## wurtzite GaN, Li incorporated on the Ga sublattice, charge state 0, 2 unpaired spins
HSE06 (partly with r²SCAN force constants) + T-matrix results
remark: not checked against measurements; leaves out scattering by the defect's spin or reorientation; the change in the bonds probably reaches beyond the atoms calculated; from a small supercell, whose images affect the defect strongly; rough, as its distortion may be an artifact of one k-point
lowest phonon resonance frequency (sharp or broad resonance) in the scattering phase shifts: 8.0 THz

## an O vacancy near the interface of Al2SiO5 on GaN(0001), 4.8 Å into the amorphous Al2SiO5 from interface 2, the N face, (000-1), of GaN against Al2SiO5, at a site bonded to 3 Al
HISS results
remark: one site in one model; one charge is only metastable; includes a wider rearrangement of the stack; not converged with the cell's size; a lower structure may be missing; the same calculation in HSE06 missed its lab check
thermodynamic charge transition level ε(+2/+1) referenced to the GaN valence band maximum: 5.41 eV
thermodynamic charge transition level ε(+2/0) referenced to the GaN valence band maximum: 4.45 eV

## surface reaction Al(CH3)3_ads → Al(CH3)2_ads + CH3_ads on Mo(321) with a Cl precoverage of 7.2 × 10¹⁴ atoms/cm², surface cell area 1.11 nm²
RPBE//rev-vdW-DF2 results
remark: the layer rearranges into a higher form than its reference, and a lower one may exist; the clean surface's value is doubtful
change in apparent activation energy relative to the clean surface, both measured from the gas phase: 2.68 eV

## cubic CaF2, defect pair of H at an interstitial site and Y incorporated on the Ca sublattice, charge 0, C4v symmetry, local vibrational mode: the highest of 3, mainly a stretch of Y-H
RPBE at r²SCAN's lattice results
harmonic vibrational frequency: 1075 cm^-1

## zinc-blende GaP in F-43m, Au on Ga's site, charge +1, spin 3/2, about Td symmetry, nucleus: P with 3 Ga at 2.36 to 2.37 Å and 1 Au at 2.42 Å, 2.42 Å from the atom with the most spin, mean of 4 alike
DFT-HSE06 results
remark: the ground state is unsure
Voronoi spin population of the atom: 0.344 electrons
integrated s spin density inside the atomic PAW sphere: 0.010 electrons
PAW-sphere p spin population of the atom: 0.195 electrons
d contribution to the site's PAW-sphere spin magnetisation: 0.004 electrons

## α-cristobalite SiO2(101) with 4.9 single silanols per nm², band of the O-H stretch of OH bonded to Ru and Si (one mode per cell) at the reacting site before the step O-Ru(C5H5)* + H2O + H2O → O-Ru(OH)* + CpH + H2O (earlier: RuCp2 binds at O-H and loses Cp as CpH), 1.6 nm² cell
DFT-PBEsol results
remark: such values missed their lab check in r2SCAN+rVV10
harmonic frequency: 3694 cm^-1

## amorphous InGaZnO4 with 6.9 OH per nm², band of the antisymmetric C-H stretch of CH3 bonded to C (mixed with the antisymmetric C-H stretch of CH2 bonded to C and Zn; 3 modes per cell) at the reacting site before the step O-H* + O-ZnEt* → (O)2Zn* + C2H6 (earlier: ZnEt2 binds at O-H and loses Et as C2H6), 1.2 nm² cell
DFT-PBEsol results
remark: one small patch, and a learned potential made the glass
bond length averaged over the stretching bonds: 1.105 Å

## amorphous In-Zn oxide (In:Zn = 1:2), Zn atom (bonded to 4 O; 3.37 Å from the defect) at an O vacancy holding one H (charge -1; as H on metal; the missing O was bonded to 2 In and 2 Zn; nearest metals Zn at 1.9 Å, In at 2.1 Å, In at 2.3 Å, Zn at 2.7 Å and Zn at 3.2 Å)
DFT-r2SCAN results
remark: such values missed their lab check; a learned potential made the glass; it may ionize in a larger cell; metals trap two of the electrons, and in HSE06 such forms are almost never as stable as charge +1
⁶⁷Zn quadrupolar coupling constant C_Q: 18.7 MHz
EFG asymmetry parameter η: 0.41